First-principles data

Q: What does HSE give for the tetragonal hafnium cobalt silicide HfCoSi(1 0 0) surface (P4/nmm) (7.4 Å thick film)?
A: The calculated band gap is 0.00 eV.